Computed values

1. monoclinic Fe3CoGa in Cm: DFT (r2SCAN) modulus of rigidity 78.9 GPa, elastic modulus (E) 204 GPa, Poisson's ratio σ 0.29, density 8.23 g cm⁻³, bulk modulus under hydrostatic loading 164 GPa, elastic anisotropy index Aᵁ 1.6
2. K2Mn(CO3)2 in R-3m: r2SCAN+U modulus of rigidity 22.3 GPa, elastic modulus (E) 59.6 GPa, Poisson's ratio σ 0.34, density 3.04 g cm⁻³, bulk modulus under hydrostatic loading 53.3 GPa, elastic anisotropy index Aᵁ 4.3
3. CaNi4Ir2 in I4/mmm: DFT (r2SCAN) modulus of rigidity 83.8 GPa, elastic modulus (E) 218 GPa, Poisson's ratio σ 0.30, density 11.4 g cm⁻³, bulk modulus under hydrostatic loading 183 GPa, elastic anisotropy index Aᵁ 0.32
4. tetragonal Ca4AsPO in I4mm: DFT (r2SCAN) modulus of rigidity 46.2 GPa, elastic modulus (E) 111 GPa, Poisson's ratio σ 0.21, density 3.02 g cm⁻³, bulk modulus under hydrostatic loading 63.1 GPa, elastic anisotropy index Aᵁ 0.10
5. tetragonal MnPt5Zn4 in P4/mmm: DFT (r2SCAN) modulus of rigidity 75.0 GPa, elastic modulus (E) 199 GPa, Poisson's ratio σ 0.33, density 15 g cm⁻³, bulk modulus under hydrostatic loading 194 GPa, elastic anisotropy index Aᵁ 0.71
6. tetragonal Ti3RuPd2 in P4/mmm: DFT (r2SCAN) modulus of rigidity 61.3 GPa, elastic modulus (E) 165 GPa, Poisson's ratio σ 0.34, density 8.26 g cm⁻³, bulk modulus under hydrostatic loading 176 GPa, elastic anisotropy index Aᵁ 0.05
7. triclinic CuZnP2O7 in P-1: DFT (r2SCAN) modulus of rigidity 53.4 GPa, elastic modulus (E) 140 GPa, Poisson's ratio σ 0.31, density 4.23 g cm⁻³, bulk modulus under hydrostatic loading 115 GPa, elastic anisotropy index Aᵁ 1.2
8. orthorhombic CaAg6Al6 in Immm: DFT (r2SCAN) modulus of rigidity 40.3 GPa, elastic modulus (E) 105 GPa, Poisson's ratio σ 0.30, density 6.18 g cm⁻³, bulk modulus under hydrostatic loading 89.4 GPa, elastic anisotropy index Aᵁ 0.27
9. orthorhombic La5Bi4Te in Immm: r2SCAN+rVV10 modulus of rigidity 31.0 GPa, elastic modulus (E) 78.2 GPa, Poisson's ratio σ 0.26, density 7.69 g cm⁻³, bulk modulus under hydrostatic loading 54.8 GPa, elastic anisotropy index Aᵁ 1.9
10. monoclinic Ca2Pt2Ga3Ge in Cm: DFT (r2SCAN) modulus of rigidity 41.4 GPa, elastic modulus (E) 105 GPa, Poisson's ratio σ 0.27, density 8.28 g cm⁻³, bulk modulus under hydrostatic loading 69.6 GPa, elastic anisotropy index Aᵁ 1.1
11. orthorhombic Ba2GeO4 in Pnma: DFT (r2SCAN) modulus of rigidity 24.3 GPa, elastic modulus (E) 64.6 GPa, Poisson's ratio σ 0.33, density 4.95 g cm⁻³, bulk modulus under hydrostatic loading 61.9 GPa, elastic anisotropy index Aᵁ 0.82; vs experiment: density 5.71 g/cm³ (orthorhombic)
12. rhombohedral NiCo3O8 in R-3m: r2SCAN+U+rVV10 modulus of rigidity 46.9 GPa, elastic modulus (E) 118 GPa, Poisson's ratio σ 0.26, density 5.10 g cm⁻³, bulk modulus under hydrostatic loading 47.9 GPa, elastic anisotropy index Aᵁ 13
13. MnIn(BO3)2 in P-1: r2SCAN+U modulus of rigidity 79.8 GPa, elastic modulus (E) 206 GPa, Poisson's ratio σ 0.29, density 4.88 g cm⁻³, bulk modulus under hydrostatic loading 157 GPa, elastic anisotropy index Aᵁ 0.74
14. hexagonal LaIr6Si4 in P-6m2: DFT (r2SCAN) modulus of rigidity 115 GPa, elastic modulus (E) 300 GPa, Poisson's ratio σ 0.30, density 14.1 g cm⁻³, bulk modulus under hydrostatic loading 251 GPa, elastic anisotropy index Aᵁ 0.04
15. CoIr2 in C2/m: DFT (r2SCAN) modulus of rigidity 146 GPa, elastic modulus (E) 379 GPa, Poisson's ratio σ 0.29, density 18.5 g cm⁻³, bulk modulus under hydrostatic loading 305 GPa, elastic anisotropy index Aᵁ 0.14
16. monoclinic Re4Si7 in Cm: DFT (r2SCAN) modulus of rigidity 183 GPa, elastic modulus (E) 438 GPa, Poisson's ratio σ 0.19, density 10.4 g cm⁻³, bulk modulus under hydrostatic loading 236 GPa, elastic anisotropy index Aᵁ 0.09